Compound & Symmetry & Case & Method & Theoretical bandgap [eV] \\
\hline
K2TlPO4 & Imm2, #44 & - & HSE06 & 5.06 \\
Ba2SrTi3O9 & Cm, #8 & +4.5% shear deformation between [001] and [100] & PBEsol & 2.08 \\
Hf4GaGeB2 & P-6m2, #187 & at the lattice parameters of Hf4GaGeC2 & HSE06 & 0.00 \\
NbW2Se2Te4 & P3m1, #156 & - & LDA & 0.00 \\
PdCo3SiGe3 & Cm, #8 & - & HISS & 0.00 \\
G-phase MnAl12 & - & uniaxially strained by -0.75% along [111] & PBEsol & 0.00 \\
WTi2S2Se2Te2 & P3m1, #156 & at the lattice parameters of WMo2S2Se2Te2 & HISS & 0.00 \\
C6H5FN2 & P-1 & at 6 GPa & r2SCANh & 4.06 \\